Computed values

cubic aluminum antimonide (AlSb) (F4̄3m, #216), interstitial W by DD-RSH-CAM (remark: this charge state isn't settled) -> shortest W–Al separation, defect charge +2 2.67 Å, shortest W–Al separation, defect charge +1 2.63 Å